Calculated properties

Compound, Space group, Method, "E_mix (ref. CaGe2O5 and MgGe2O5, both Pbam) [meV/atom]"
CaMg3Ge8O20, "Pm, monoclinic", SevenNet-0 (machine-learned potential), 4.135